Simulation summary

At the DFT (r2SCAN) level, the (100) facet of MnRu [#221] (Mn-terminated, with Ru beneath) shows a work function φ of 3.60 eV.

At the DFT (r2SCAN) level, the (010) facet of La2Al3Ge4 [#64] (La-terminated, with Ge beneath) shows a work function φ of 2.05 eV.

According to hybrid DFT (HSE06), the (021) facet of Ga7BN8 [#8] (N-terminated, with Ga4N3 beneath, from the bulk band edges) has an IP of 5.56 eV.

At the DFT (r2SCAN) level, a dilute S solute in IrO2 [P42/mnm] (remark: it replaces O; with a chemical potential of -1.42 eV for the replaced atom) shows a heat of solution ΔH_sol from the pure element of 0.95 eV.

At the DFT (r2SCAN) level, interstitial Si diffusion in β-gallium(III) oxide (4+ charge state) (remark: In r2SCAN a form with the displaced host atom further from the guest, or the host further rearranged, lies up to 0.2 eV below the lowest compact form; this method missed its lab check) shows a diffusion barrier along [0 0 1] of 1.32 eV.

At the r2SCAN+rVV10 with HSE06 band edges level, a Mg_Ge center in chalcopyrite MgGeSb2 (remark: further charges may be stable) shows an unpaired electron number in the q = -1 state of 1 and an unpaired electron number in the q = -2 state of 0.00.

At the hybrid DFT (HSE06) level, a substitutionally disordered alloy of CdMgSe (Cd content 88.6%) [#216] shows a calculated E_gap with SO coupling of 1.61 eV and a calculated bowing parameter b of the energy gap of 0.34 eV.

At the hybrid DFT (HSE06) level, Sn on Ge's site next to a vacancy of Ge in zinc-blende SiGe [F-43m] (an ordered alloy) (remark: Sn_Ge–v_Ge(-1) can rearrange into a lower defect; Sn_Ge(0) can rearrange into a lower defect; v_Ge(-1) can rearrange into a lower defect) shows a pair binding energy (energy released on pairing) for E_F = E_v + E_g/2 of 0.43 eV.

At the r2SCAN+rVV10 with HSE06 band edges level, a Eu_Zn center in ordered ZnTe0.75Se0.25 [#215] shows an unpaired electron number in the q = +1 state of 6 and an unpaired electron number in the q = 0 state of 7.

According to DFT (r2SCAN), the (110) facet of antifluorite magnesium silicide (Mg2Si-terminated, with Mg2Si beneath) has an outward relaxation of surface Mg atoms relative to the slab center of -0.10 Å and an outward relaxation of surface Si atoms relative to the slab center of 0.01 Å.

According to hybrid DFT (HSE06), the (101) surface of AgZn2InS4 [I-42m] (ending in half a plane of Ag over S, from the bulk band edges) has an IP of 6.45 eV.

At the DFT (r2SCAN) level, the (010) facet of Zr2Ga3 [#43] (terminated by half a layer of Ga, with Zr beneath) shows a work function φ of 3.87 eV.

According to r2SCAN with HSE06 band edges, a Li_Cd center in CsRb2CdH5 [#140] (chemical potentials set by the host's decomposition products) (remark: further charges may be stable) has a defect formation energy at the valence band maximum (q = +1) of -0.15 eV and a defect formation energy at the valence band maximum (q = -1) of 2.84 eV.

According to hybrid DFT (HSE06), a N_O center in BZO [#167] (remark: further charges may be stable) has a (3+/2+) CTL above the VBM of 1.20 eV, a (3+/2+) CTL below the CBM of 3.51 eV, a (2+/0) CTL above the VBM of 1.58 eV, a (2+/0) CTL below the CBM of 3.12 eV, a (0/-) CTL above the VBM of 1.90 eV and a (0/-) CTL below the CBM of 2.80 eV.

According to r2SCAN with HSE06 band edges, a Mg_La center in orthorhombic lanthanum rhodate (at the defect's most favorable μ limit) has a midgap formation energy of 0.95 eV.

At the r2SCAN+rVV10 level, RhVTe4 [Cm] shows a heat of formation of -0.44 eV atom⁻¹.